DFT (r2SCAN) gives the point defect V_Zn[0] in Cr2ZnSe4 (Fd-3m, cubic) (28-atom cell) (remark: doubtful: the moment doesn't fit the electron count, so bands are partly filled on this k-mesh) a total magnetization of the cell of 22.12 Bohr magnetons and a largest single-site spin moment (m_max) of 3.130 Bohr magnetons.

DFT-PBE gives the point defect N_O (site 1 of 4) in ZnMg5O6 (P2/m, monoclinic) (1 in 12) (remark: doubtful) a total magnetization of the cell of 1 Bohr magnetons.

DFT-PBEsol gives the point defect V_Ti[0] in HfTiO4 (hafnium titanate) (Pc, monoclinic) (24-atom cell) a total magnetization of the cell of 4 Bohr magnetons and a largest single-site spin moment (m_max) of 0.675 Bohr magnetons.

PBE+D3(BJ) gives the point defect Cl_Se (next to 3 Mo) in MoWSe4 (P-6m2, hexagonal) (under -1.6% of biaxial strain in the (0001) plane, 1 in 16) (remark: doubtful) a total magnetization of the cell of 0.147 Bohr magnetons and a largest single-site spin moment (m_max) of 0.039 Bohr magnetons.